{"formula": "monoclinic HfO₂", "case": "vacancy–Nb defect pair (V_O–Nb_Hf), charge 0, spin 1/2, on the O site with 4 Hf at a mean 2.20 Å, about C1 symmetry, nucleus: Hf with 7 O at 2.04 to 2.24 Å, 3.56 Å from the atom with the most spin", "xc": "PBEsol on HSE06 geometries", "remark": "hardly checked against measurements for such a metal; the isotropic part lacks core polarization", "¹⁷⁷Hf Fermi contact hyperfine interaction [MHz]": 9.53, "dipolar ¹⁷⁷Hf hyperfine coupling constant T (A∥ = a_iso + 2T) [MHz]": 0.38}